Calculated properties

| crystal | symmetry | theory | computed electronic band gap [eV] |
|---|---|---|---|
| In2GaBNP3 | P1 | GW (G0W0 from r²SCAN) | 0.7 |